First-principles data

Calculations on Rb2CoF6 [Fm-3m] with r2SCAN+U yield an other spins edge below the valence band top of 0.43 eV and an other spins edge above the conduction band bottom of 0.40 eV.

With r2SCAN+U, we obtain for KNaNp2Br8 [P-1] an other spins edge below the valence band top of 1.37 eV and an other spins edge above the conduction band bottom of 0.73 eV.

Calculations on CoLaAsO6 [No. 5] with r2SCAN+U yield an other spins edge below the valence band top of 0.16 eV and an other spins edge above the conduction band bottom of 0.22 eV.

With r²SCAN, we obtain for RhEuF6 [No. 225] an other spins edge below the valence band top of 0.12 eV and an other spins edge above the conduction band bottom of 2.40 eV.

With r²SCAN, we obtain for Gd4VO4Se4 [C2/m] an other spins edge below the valence band top of 0.03 eV and an other spins edge above the conduction band bottom of 0.55 eV.

Calculations on AlMnTeO6 [No. 15] with r2SCAN+U yield an other spins edge below the valence band top of 0.34 eV and an other spins edge above the conduction band bottom of 1.97 eV.

Calculations on Ac2MgNpS6 [P21/c] with r2SCAN+rVV10 yield an other spins edge below the valence band top of 0.69 eV and an other spins edge above the conduction band bottom of 0.58 eV.

Calculations on TlBaMoF6 [P-31c] with r2SCAN+U yield an other spins edge below the valence band top of 1.38 eV and an other spins edge above the conduction band bottom of 0.10 eV.

Calculations on CH4O7P2Pu [No. 2] with r2SCAN+rVV10 yield an other spins edge below the valence band top of 0.73 eV and an other spins edge above the conduction band bottom of 0.92 eV.

With r2SCAN+U, we obtain for Ni5O6 [No. 12] an other spins edge below the valence band top of 0.22 eV and an other spins edge above the conduction band bottom of 0.07 eV.

With r2SCAN+U, we obtain for Cs2NiN4O12 [No. 2] an other spins edge below the valence band top of 0.27 eV and an other spins edge above the conduction band bottom of 0.01 eV.

Calculations on C12H8Br2N4Ni [No. 43] with r2SCAN+rVV10 yield an other spins edge below the valence band top of 0.50 eV and an other spins edge above the conduction band bottom of 0.07 eV.

Calculations on Eu2TeBr2 [No. 166] with r2SCAN+rVV10 yield an other spins edge below the valence band top of 2.25 eV and an other spins edge above the conduction band bottom of 0.45 eV.

Calculations on CrMnKCl6 [No. 163] with r2SCAN+U+rVV10 yield an other spins edge below the valence band top of 1.05 eV and an other spins edge above the conduction band bottom of 1.27 eV.

Calculations on UCaTlCl6 [No. 163] with r2SCAN+U yield an other spins edge below the valence band top of 2.44 eV and an other spins edge above the conduction band bottom of 0.33 eV.

Calculations on Pu3ThCs2O12 [No. 148] with r2SCAN+U yield an other spins edge below the valence band top of 0.71 eV and an other spins edge above the conduction band bottom of 0.56 eV.